At the LDA level, Al2PAs (space group Pmn2_1, no. 31) (remark: doubtful: it includes the strain energy of another functional's geometry) shows a ΔE_f of -0.53 eV per atom.